Simulation summary

- Cd₃Zn₂SeTe₄ [I4̄m2, no. 119]: Stillinger-Weber (force field) volume per atom 30.4 Å³/atom
- Ti₂Ge [P6̄2m, no. 189]: PBEsol electronic density of states near the Fermi level (within about 0.4 eV) 0.700 states/eV per atom
- Ce₂GeCl₂ [P3̄m1, no. 164]: r2SCAN+D3(BJ) (remark: doubtful: the cell isn't fully relaxed) net spin moment 0.40 μB per atom
- SrCaGa₄O₈ [Imm2, no. 44], neutral vacant oxygen site (site 2 of 3), 28 atoms/cell: HSE06 calculated largest gap near E_F 3.861 eV, calculated gap between the highest occupied and lowest unoccupied levels 3.861 eV
- FeCo₃ [R3̄m, no. 166]: PBEsol volume per atom 10.6 Å³/atom
- VCoGe [Pnma, no. 62]: OFR2 electronic density of states near the Fermi level (within about 0.4 eV) 0.853 states/eV per atom
- PtPd2Al [I4/mcm], (101) surface, 11.1 Å film: BLYP (remark: doubtful: it includes the strain energy of another functional's geometry) surface energy γ 0.87 J/m²
- (110)-oriented RhNi₄ surface [I4/mmm, no. 139], 3.6 Å thick film: r²SCAN E_vac − E_F 4.94 eV
- NbSe2I2 [C2/m], sheet, 1 layer: TASK calculated bandgap 1.66 eV
- Mn₆FeGaN₂ [Fm3̄m, no. 225]: HSE12 largest local magnetic moment (spin contribution) 3.599 μB
- (010)-oriented Sc₂AlNbO₇ surface [Cm, no. 8], 13.3 Å thick film: LDA (remark: doubtful: it includes the strain energy of another functional's geometry) surface energy γ 1.49 J/m²
- VPd₁₂ [Im3̄, no. 204], platinum incorporated on the palladium sublattice, 8.33% Pt doping: r2SCAN+SOC electronic density of states near the Fermi level (within about 0.4 eV) 1.147 states/eV per atom
- (001)-oriented K₂IrO₄ surface [C2/m, no. 12], 5.8 Å thick film: r²SCAN EA 3.03 eV
- (101)-oriented Ti₅GaSb₂ surface [I4/mcm, no. 140], 11.5 Å thick film: N12 E_vac − E_F 3.48 eV
- indium [P6₃/m, no. 176]: r²SCAN lattice constant a 8.979 angstrom, c-axis length 4.830 angstrom
- Ta4Co7IrAl4 [Immm], close pair: HSE06 (remark: doubtful: it includes the strain energy of another functional's geometry) binding energy E_b of the defect pair (negative for attraction) 0.047 eV
- PtAg₂Cu₅ [Cm, no. 8]: r²SCAN lattice constant a 4.674 angstrom, lattice parameter b 2.708 angstrom, c-axis length 17.22 angstrom, calculated density 11.14 g/cc, average nearest-neighbour interatomic distance 2.592 angstrom, average nearest-neighbor distance around Pt (CN = 12) 2.744 angstrom
- ordered In₀.₆Al₀.₄Sb [R3m, no. 160]: HSE06 calculated bandgap 0.91 eV
- scandium polonide [P6₃/mmc, no. 194]: BEEF-vdW electronic density of states near the Fermi level (within about 0.2 eV) 0.991 states/eV per atom
- YScFe2CGe2 [Cm], neutral Y interstitial, 28-atom cell: vdW-DF3-opt1 electronic density of states near the Fermi level (within about 0.4 eV) 0.584 states/eV per atom
- (001)-oriented Sc₂SiSe surface [Cmcm, no. 63], 7.4 Å thick film: PBEsol surface energy γ 1.35 J/m²
- Pd2Ni6N, (111) film, about 8 Å thick (on the ordered crystal's own axes), with V for the outermost Ni: LDA electronic density of states near the Fermi level (within about 0.2 eV) 1.244 states/eV per atom
- Ba₂Pt₂Al [R3̄m, no. 166]: MS0 electronic density of states near the Fermi level (within about 0.2 eV) 0.671 states/eV per atom
- TaTe₂H [R3m, no. 160], bromine incorporated on the tellurium sublattice (site 2 of 2), site fraction 1/32: rVV10 calculated largest gap near E_F 1.130 eV, calculated gap between the highest occupied and lowest unoccupied levels 0.000 eV